DFT results

amorphous InGaZnO4, O atom (bonded to 2 In and 2 Ga; 3.30 Å from the defect) at an O vacancy holding one H (charge +1; as H on metal; the missing O was bonded to 1 In, 1 Ga and 2 Zn; nearest metals Ga at 2.0 Å, Zn at 2.2 Å, Zn at 2.4 Å, In at 3.0 Å and Ga at 3.1 Å) / LAK on r2SCAN geometries (remark: such values missed their lab check; a learned potential made the glass; the sign means little, as η is near 1) / electric quadrupole coupling constant C_Q of the O-17 nucleus 2.93 MHz